Formula & Space group & System & Theory & Remark & Result \\
\hline
elementary step COH(ads) → OH(ads) + C(ads) on tetragonal WSi$_{2}$(112) with Si termination & - & - & harmonic transition-state theory on r2SCAN+rVV10//rev-vdW-DF2 & the same calculation in rev-vdW-DF2 missed its lab check on barriers; the surface itself rearranges & log10 of the forward rate constant in s⁻¹ (200 °C) 1.5; log10 of the forward rate constant in s⁻¹ (300 °C) 3.5; log10 of the forward rate constant in s⁻¹ (400 °C) 4.8; log10 of the backward rate constant in s⁻¹ (300 °C, per site at unit coverages) -7.6 \\
OH-terminated SiO$_{2}$(101) (α-cristobalite, single silanols, 4.9 OH nm⁻²) & - & etch step (*O)3Sn(OH) + HCl(g) → (*O)3SnCl + H2O(g) (HCl replacing OH; Sn in place of the reacting Si atom), 1.63 nm² cell & r2SCAN+rVV10 & the saddle covers only a later part of the step & zero-point correction to the activation barrier (from the start of the path) -0.02 eV; zero-point correction to the transition-state energy (relative to the separated reactants) 0.14 eV \\
the reaction Ru(cod)(CO)2* → Ru(CO)2* + cod* on Ru(0001) & - & cod: 1,5-cyclooctadiene & harmonic transition-state theory on rev-vdW-DF2 & this method missed its lab check on barriers; a much lower path may exist; DFT didn't follow the whole path; the saddle is mainly another motion than the bond's breaking & log10 of the forward rate constant in s⁻¹ (200 °C) -4.8; log10 of the forward rate constant in s⁻¹ (300 °C) -1.4; log10 of the forward rate constant in s⁻¹ (400 °C) 1.0; log10 of the backward rate constant in s⁻¹ (300 °C, per site at unit coverages) -2.9 \\
gas-phase protolysis Ti(N(CH3)2)4 + HCOOH → Ti(N(CH3)2)3(HCOO) + HN(CH3)2 & - & - & ωB97M-V//ωB97X-D3(BJ) & this method missed its lab check on transition metals' reaction enthalpies & reaction enthalpy at 298 K -82.5 kJ/mol; Gibbs energy of reaction at 100 °C and 1 bar -82.7 kJ/mol; Gibbs energy of reaction at 200 °C and 1 bar -83.2 kJ/mol; Gibbs energy of reaction at 300 °C and 1 bar -83.7 kJ/mol; Gibbs energy of reaction at 400 °C and 1 bar -84.3 kJ/mol \\
amorphous In-Ga-Zn oxide (In:Ga:Zn = 1:4:1) & - & O atom (bonded to 1 In, 1 Ga and 2 Zn; 3.33 Å from the defect) at an O vacancy holding two H (charge 0; as two H on metals; the missing O was bonded to 3 Ga; nearest metals Ga at 1.8 Å, Ga at 2.0 Å, Ga at 2.4 Å, Ga at 2.8 Å and Zn at 3.2 Å) & r2SCAN & such values missed their lab check; a learned potential made the glass & quadrupole coupling C_Q of ¹⁷O -2.92 MHz; field-gradient asymmetry η 0.34 \\
CF$_{4}$* dissociation to CF$_{3}$* + F* at the (110) surface of molybdenum & - & - & rev-vdW-DF2 & not checked against measurements & reaction energy (each species adsorbed separately) -1.81 eV \\
Gd-doped tetragonal (P42/nmc) ZrO$_{2}$ with Gd on 18.8% of cation sites and compensating vacancies on 4.69% of O sites & - & stress-free, one quasi-random Zr26Gd6O61 cell & r2SCAN+rVV10 & not checked against measurements; nearer to cubic than to tetragonal & shortest edge of the pseudocubic cell 5.155 Å; middle edge of the pseudocubic cell 5.163 Å; longest edge of the pseudocubic cell 5.163 Å \\
gas-phase dissociation Co(CO)(NO)(CNMe) → Co(CO)(NO) + CNMe & - & CNMe: methyl isocyanide & B2GP-PLYP-D3(BJ)//ωB97X-D3(BJ) & not checked against measurements & bond dissociation energy at 0 K 1.69 eV \\
pristine (-111) facet of m-HfO$_{2}$ & - & one impact of a neutral 25 eV Ar atom, incident along the normal, on a line that passes 0.80 Å from O 1.2 Å below the top and 1.59 Å from Hf 1.2 Å below the top, slab at 0 K, at the moment of the greatest force on the projectile & RPBE on r2SCAN geometries & not checked against measurements; one trajectory, not a mean & potential energy (relative to the slab at rest and the projectile far away) 13.90 eV \\
Sc3PbC & Pm-3m & r2SCAN structure & r2SCAN & - & ballistic conductance per area (across the (001) plane) 0.393 ×10¹⁵ S/m²; ballistic conductance per area (across the (110) plane) 0.362 ×10¹⁵ S/m²; ballistic conductance per area (across the (111) plane) 0.361 ×10¹⁵ S/m² \\
reaction of H$_{2}$O with SiH(SiH$_{3}$)(OSiH$_{3}$)$_{2}$ in water to give SiH(OH)(OSiH$_{3}$)$_{2}$ and SiH$_{4}$ & - & undissociated molecules at 1 mol/L in pure water, no explicit solvent & ωB97M-V/SMD//B3LYP-D4 & checked against only a few measurements & Gibbs energy of reaction at 25 °C -132.9 kJ/mol; electronic energy of reaction -119.0 kJ/mol \\
amorphous HfSiO4 & - & reaction Hf-O + H2O → Hf-OH + H-O of one molecule with one Hf-O bond, at one 2.1 Å bond picked for a low transition state, with the attacked Hf bonded to 5 O, and the leaving O to 3 Hf at angles of 97° and 108° to the bond & r2SCAN+rVV10 & a learned potential made the glass; the attacked bond doesn't fully break & calculated gap of the cell at Γ (at the transition state) 4.78 eV; calculated gap of the cell at Γ (in the product) 4.75 eV \\